First-principles data

## underdense amorphous InGaZnO4 of density 4.75 g/cm³, In atom (with a share of the trapped electrons; neighbours O at 2.16, 2.16, 2.32 and 2.52 Å; nearest metal Ga at 2.70 Å; 1.8 Å from the defect) at an O vacancy (charge 0; the missing O was bonded to 2 In and 1 Ga; nearest metals Ga at 1.6 Å, In at 1.8 Å, In at 2.4 Å, Ga at 3.4 Å and In at 3.6 Å)
LAK ΔSCF on r2SCAN geometries results
remark: not checked against measurements; a learned potential made the glass
In 3d BE shift vs. mean In BE of the defect-free film: 0.18 eV